crystal	symmetry	case	theory	result	experimental value
Pt$_{2}$PdCo$_{3}$	P3m1	-	HSE12	volume 14 A^3/atom	-
Al$_{3}$PBi$_{2}$	P4/mmm	-	HISS	calculated band-gap energy 0.0 eV	-
tetragonal lithium aluminum selenide	I-42d, tetragonal	-	mBEEF	formation energy -1.3 eV per atom	-
Cs$_{6}$H$_{4}$ClF	C2/m	-	optB88-vdW	electron effective mass m* 0.51 m_0	-
Ni$_{3}$Pd$_{3}$AgBi	Amm2	spins ferromagnetic	HSE06 hybrid DFT	electronic density of states near the Fermi level (within about 0.4 eV) 0.308 states/eV per atom; spin polarisation near the Fermi level -4.28 %; maximum site-projected spin moment 0.971 μB	-
La$_{2}$CoCuGe$_{2}$	P-6m2	-	GGA-PBEsol	density 7.253 g/cm^3; nearest-neighbor distance averaged over all atoms 2.629 Å; lattice constant a 4.112 Å; cell parameter along the c axis 8.531 Å; average nearest-neighbor distance at the 3-coordinate Co site 2.374 Å	-
VMn$_{3}$Se$_{6}$	R-3	-0.8% biaxial strain in the (0001) plane	PBEsol+DMFT	largest long-lived d-shell local moment in the paramagnetic state 4.028 μB; maximum equal-time d-shell moment 4.137 μB	-
FeCo	Pnma	-	HSE06 hybrid DFT	electronic density of states near the Fermi level (within about 0.2 eV) 0.302 states/eV per atom; spin polarisation near the Fermi level -24.23 %; maximum site-projected spin moment 3.251 μB	FeCo (Pm-3m): ordered moment 2.9 μB (for Fe)
Pt$_{2}$Zr$_{2}$O	P4/mmm	-	DFT-LDA	incompressibility 214 GPa	-
SrCuSn	P63/mmc	-	GGA-PBEsol	volume 26 A^3/atom	-
Ca3Fe2O5Br2	I4/mmm	-	OFR2	magnetic moment 0.7 μB/atom	-
ordered Hf$_{0.25}$Ti$_{0.75}$Si$_{0.5}$Ge$_{0.5}$	Pm	+1.5% uniaxial strain along [001], other dimensions held	GGA-PBEsol	electronic density of states near the Fermi level (within about 0.2 eV) 0.315 states/eV per atom; ΔE vs. the undeformed cell 2.255 meV per atom; uniaxial stress (tension positive) 3.148 GPa	-